{"compound": "Sn₂SSe", "space_group": "Pmc2₁", "method": "r2SCAN+rVV10", "hole effective mass (harmonic mean over directions) [m0]": 0.539}